Simulation summary

crystal  space group  system  method  result
ScCrInC  P-6m2  on the lattice of ScNbInC  PBE  magnetization M 0.5 μB per atom
SnGe3Te4  Cm  -  HSE06@PBE  theoretical min. direct gap 0.383 eV
cubic ZrO<sub>2</sub>  Fm-3m  P = 3 GPa  PBE  directionally averaged hole effective mass (harmonic mean) 0.709 m₀
Al2 As6 Ga3 Sc1  P3m1  -  PBE  effective mass of electrons 0.08 m₀